Calculated properties

## Sr2ZrO2Se2 in I4/mmm
PBEsol results
single-crystal elastic constant C33: 105.6 GPa
single-crystal elastic constant C44: 31.65 GPa
Poisson's ratio ν_H in the Hill approximation: 0.236
speed of sound (longitudinal, polycrystalline): 5.187 km/s
transverse wave speed c_T in a polycrystalline solid: 3.047 km/s
Debye temperature from elastic wave velocities: 370.7 K

## CBrN in R3m, on the lattice of CIN
rVV10 results
single-crystal elastic constant C33: 38.58 GPa
single-crystal elastic constant C44: 1.85 GPa
Poisson's ratio ν_H in the Hill approximation: 0.166

## rhombohedral AsLaSbY in R3m
r2SCAN results
single-crystal elastic constant C33: 108.0 GPa
single-crystal elastic constant C44: 54.23 GPa
Poisson's ratio ν_H in the Hill approximation: 0.244
speed of sound (longitudinal, polycrystalline): 4.516 km/s
transverse wave speed c_T in a polycrystalline solid: 2.628 km/s
Debye temperature from elastic wave velocities: 280.1 K

## trigonal Br2Cl4Pb3 in P-3m1
HSE06 results
single-crystal elastic constant C33: 31.79 GPa
single-crystal elastic constant C44: 17.60 GPa
Poisson's ratio ν_H in the Hill approximation: 0.368
speed of sound (longitudinal, polycrystalline): 2.850 km/s
transverse wave speed c_T in a polycrystalline solid: 1.304 km/s
Debye temperature from elastic wave velocities: 140.1 K

## Zr4PtIn3 in P4/mmm
r2SCAN results
single-crystal elastic constant C33: 160.4 GPa
single-crystal elastic constant C44: 75.64 GPa
Poisson's ratio ν_H in the Hill approximation: 0.294
speed of sound (longitudinal, polycrystalline): 4.472 km/s
transverse wave speed c_T in a polycrystalline solid: 2.414 km/s
Debye temperature from elastic wave velocities: 290.6 K

## BaCaSbBr in R-3m
PBEsol results
single-crystal elastic constant C33: 38.82 GPa
single-crystal elastic constant C44: 19.20 GPa
Poisson's ratio ν_H in the Hill approximation: 0.307
speed of sound (longitudinal, polycrystalline): 3.388 km/s
transverse wave speed c_T in a polycrystalline solid: 1.787 km/s
Debye temperature from elastic wave velocities: 178.3 K

## tetragonal Ir4SiZn3 in I4/mmm
r2SCAN results
single-crystal elastic constant C33: 359.9 GPa
single-crystal elastic constant C44: 115.3 GPa
Poisson's ratio ν_H in the Hill approximation: 0.308
speed of sound (longitudinal, polycrystalline): 5.051 km/s
transverse wave speed c_T in a polycrystalline solid: 2.661 km/s
Debye temperature from elastic wave velocities: 374.2 K

## tetragonal Mo5Ta3 in P4/mmm
HSE06 results
single-crystal elastic constant C33: 432.1 GPa
single-crystal elastic constant C44: 75.84 GPa
Poisson's ratio ν_H in the Hill approximation: 0.322
speed of sound (longitudinal, polycrystalline): 5.504 km/s
transverse wave speed c_T in a polycrystalline solid: 2.818 km/s
Debye temperature from elastic wave velocities: 371.0 K

## VCrC in P-31m
PBEsol results
single-crystal elastic constant C33: 468.8 GPa
single-crystal elastic constant C44: 167.2 GPa
Poisson's ratio ν_H in the Hill approximation: 0.280
speed of sound (longitudinal, polycrystalline): 8.763 km/s
transverse wave speed c_T in a polycrystalline solid: 4.845 km/s
Debye temperature from elastic wave velocities: 744.6 K

## trigonal HfNbS4 in P-3m1
rVV10 results
single-crystal elastic constant C33: 49.43 GPa
single-crystal elastic constant C44: 12.71 GPa
Poisson's ratio ν_H in the Hill approximation: 0.234

## tetragonal RuTa4 in I4/m
r2SCAN results
single-crystal elastic constant C33: 341.6 GPa
single-crystal elastic constant C44: 86.50 GPa
Poisson's ratio ν_H in the Hill approximation: 0.343
speed of sound (longitudinal, polycrystalline): 4.583 km/s
transverse wave speed c_T in a polycrystalline solid: 2.242 km/s
Debye temperature from elastic wave velocities: 291.5 K

## MgCd4S3Se2 in R3m
PBEsol results
single-crystal elastic constant C33: 89.73 GPa
single-crystal elastic constant C44: 14.37 GPa
Poisson's ratio ν_H in the Hill approximation: 0.365
speed of sound (longitudinal, polycrystalline): 4.072 km/s
transverse wave speed c_T in a polycrystalline solid: 1.877 km/s
Debye temperature from elastic wave velocities: 213.7 K